First-principles data

When gaseous V(NtBu)Cl3 (name: (tert-butylimido)trichlorovanadium) is calculated with ωB97M-V//ωB97X-D3(BJ), the Cl 3p contribution to the orbital from which the electron is removed in vertical ionisation is 37 %, the N 2p contribution to the orbital from which the electron is removed in vertical ionisation is 35 %, the V 3d contribution to the orbital from which the electron is removed in vertical ionisation is 14 %, the C 2p contribution to the orbital from which the electron is removed in vertical ionisation is 11 % and the hole-orbital RMS radius (vertical ionisation) is 2.1 Å.